Simulation summary

compound, system, functional, remark, "integrated IR absorption intensity per cell, polarised along the surface normal [km/mol]"
α-cristobalite SiO2(101) surface with 4.9 single silanol groups per nm², "band of the antisymmetric C-H stretch of CH3 bonded to Hf (2 modes per cell) at the reacting site after the step O-H* + HfCp2Me2 → O-Hf(C5H5)2Me* + CH4, 1.6 nm² cell", rev-vdW-DF2, not checked against measurements; the product may have lower forms, 11